Task: estimate the r2SCAN result for SnSi3O8 [Cmmm].
Answer: lattice constant a 6.021 Å, lattice constant b 6.212 Å and lattice constant c 5.658 Å

Q: What does PET-MAD-S 1.6+D3(BJ) (machine-learned potential) give for the (100) surface of Sr2ZrTiO6 [I4/m] (11.2 Å film)?
A: The surface energy is 1.4 J/m².

Q: What does PBE+D3(BJ) give for a Bi<sub>Ta</sub> center in TaMoS<sub>4</sub> [P-6m2] (1 in every 4 substituted)?
A: The lattice constant a is 3.293 Å, the lattice constant c is 12.00 Å, the mean distance from the doped site to its 6 nearest neighbours is 2.662 Å and the change in volume per atom is 4.125 %.

Q: What does PBEsol give for the (001) surface of PdSb2 [Pa-3] (9.7 Å film)?
A: The mean distance to the nearest neighbour is 2.630 Å, the distance between the film's outermost nuclei is 7.764 Å and the shortest distance between two atoms is 2.613 Å.

Task: estimate the PBE result for Ni<sub>2</sub>GeSi(110) surface [Pmm2] (d<sub>slab</sub> = 6.9 Å).
Answer: mean distance to the nearest neighbour 2.357 Å, distance between the film's outermost nuclei 4.833 Å and shortest distance between two atoms 2.304 Å

Task: estimate the optB88-vdW result for B<sub>6</sub>N<sub>3</sub>AsP<sub>2</sub> [Cm].
Answer: density of states within about 0.4 eV of the Fermi level 0.027 states/eV per atom

Q: What does RPBE give for an Al<sub>Si</sub> center (site 2 of 2) in GeSi<sub>5</sub>N<sub>8</sub> [I-4] (1 in every 10 substituted)?
A: The net spin moment of the cell is 1 μB and the largest spin moment on one atom is 0.034 μB.

Task: estimate the LDA result for N substituting for O in IrO2 [P42/mnm] (1 in 16).
Answer: density of states within about 0.4 eV of the Fermi level 0.457 states/eV per atom

Q: What does r2SCAN give for RuP [Pnma]?
A: The density of states within about 0.2 eV of the Fermi level is 0.493 states/eV per atom.

Q: What does PET-OMat-S (machine-learned potential) give for Ta3Ti [Fm-3m]?
A: The energy of mixing from Ta and Ti in the Im-3m structure is 25.60 meV/atom.

Q: What does PBEsol give for V substituting for W in TaWMoN3 [P3m1] (1 in 4)?
A: The substitution energy is -2.4 eV.

Q: What does PW91 give for the (10-10) surface of AuFeTe2 [P-3m1] (3.6 Å film) (remark: doubtful)?
A: The work function is 4.4 eV.

Q: What does LDA give for a free-standing 2D crystal of GeCrTe<sub>3</sub> [R-3] (number of layers: 2)?
A: The mean electron mass is 0.70 electron masses.

Task: estimate the PBE result for HfZr<sub>3</sub>O<sub>8</sub> [P1].
Answer: mean electron mass 1.96 electron masses

Task: estimate the r2SCAN result for V<sub>5</sub>B<sub>2</sub>Si [Fmmm].
Answer: density of states within about 0.4 eV of the Fermi level 0.429 states/eV per atom

Task: estimate the HSE06 result for Sn<sub>2</sub>SbBr(11-20) surface [P-6m2] (d<sub>slab</sub> = 6.4 Å).
Answer: work function 4.7 eV

Task: estimate the PET-OMat-S (machine-learned potential) result for NiPdCo<sub>4</sub>S<sub>8</sub> [F-43m].
Answer: volume 15 Å³ per atom

Task: estimate the PET-OMAD-S (machine-learned potential) result for Pt<sub>2</sub>SiGe(010) surface [Pmc2<sub>1</sub>] (d<sub>slab</sub> = 12.2 Å).
Answer: surface energy 1.9 J/m²

Task: estimate the PBEsol result for the (111) surface of Zr3Cd [Pm-3m] (10.1 Å film).
Answer: work function 4.1 eV

Q: What does r2SCAN give for a V<sub>Nb</sub> (q = 0) center in a sheet of NbS<sub>2</sub> (supercell size: 36 atoms, chemical potential limit: S-rich)?
A: The defect formation energy is 2.5 eV.

Q: What does LDA give for a Te<sub>Cl</sub> center in SiS2-type BeCl<sub>2</sub> (5% Te doping)?
A: The net spin moment of the cell is 1 μB and the largest spin moment on one atom is 0.367 μB.

Task: estimate the PBE result for SnGeSi4O12 [C2].
Answer: volume 14 Å³ per atom

Q: What does SCAN give for Al<sub>2</sub>GaP<sub>2</sub>As(11-20) surface [P3m1] (d<sub>slab</sub> = 5.9 Å) (remark: doubtful: it includes the strain energy of another functional's geometry)?
A: The surface energy is 1.0 J/m².

Q: What does PBEsol give for a Mo<sub>Hf</sub> center in HfZr<sub>3</sub>CN<sub>3</sub> [Pmmm] (1 in every 4 substituted)?
A: The density of states within about 0.4 eV of the Fermi level is 0.275 states/eV per atom.